Computed values

Compound, Space group, Theory, Energy of mixing from Cu2HgSiS2Se2 and Cu2HgSiS2Te2 in the C2 structure [meV/atom]
Cu₂HgSiS₂TeSe, #1, HSE, 5.154